Computed values

Compound	Symmetry	Method	Density [g/cm³]	Energy above competing phases [meV/atom]	Cohesive energy [eV/atom]
Cs6Cd2O5	C2/m	r2SCAN+rVV10	5.26	28	2.92